Calculated properties

Formula	Symmetry	Case	Method	Remark	Result
Cl6MnTlV	P312, No. 149	(11-20) slab, 6.3 Å slab	DFT (PBEsol)	-	surface energy σ 0.2 J/m^2
CoO	P63mc, No. 186	-	DFT-LDA	not the ground state	magnetic moment per atom 0.5 Bohr magnetons per atom
Al2Si2Yb	P-3m1, No. 164	-	r2SCAN meta-GGA	doubtful	DOS near EF (about ±0.2 eV) 1.914 states/eV per atom
Cu2Pt3	P-3m1, No. 164	(10-10) slab, 9.4 Å slab	r2SCAN meta-GGA	-	calculated band gap Eg 0.0 eV
Zn4P6N12O	I-43m	Sb substituting for P, 1 in 12	DD-r2SCANH	-	calculated widest DOS gap near the Fermi level EF 5.185 eV; calculated energy gap between occupied and unoccupied states 5.185 eV
AlIr2SbTa2	I-42d, No. 122	-	r2SCAN meta-GGA	-	ΔEf -0.7 eV per atom
Ag13In3	Amm2, No. 38	neutral silver vacancy (VAg) (site 5 of 7), supercell of 32 atoms	r2SCAN+rVV10	-	DOS near EF (about ±0.4 eV) 0.258 states/eV per atom
Nb2CuC	P63/mmc	Mn substituting for Nb, 1 in 16	r2SCAN+SOC	-	DOS near EF (about ±0.4 eV) 0.601 states/eV per atom
B6HfSc2	P6/mmm, No. 191	neutral boron vacancy (VB), 27-atom host supercell, chemical potentials taken from the elemental phases	r2SCAN+SOC	-	formation enthalpy 3.8 eV
Cl4Cs2I2Pd	I4/mmm, No. 139	potassium substituting for cesium (KCs), substituted fraction x = 1/8	r2SCAN meta-GGA	-	substitutional energy 0.5 eV
BaHfN4W	P21/m, No. 11	(110) slab, 7.9 Å slab	HSE12	-	calculated band gap Eg 3.2 eV
Al3NbTa2W6	Immm, No. 71	-	DFT (PBEsol)	-	density 14.34 g cm⁻³; ⟨dNN⟩ 2.731 Å; cell parameter a 4.481 Å; b 6.305 Å; c 13.43 Å; average distance from Ta to its 8 nearest neighbors 2.745 Å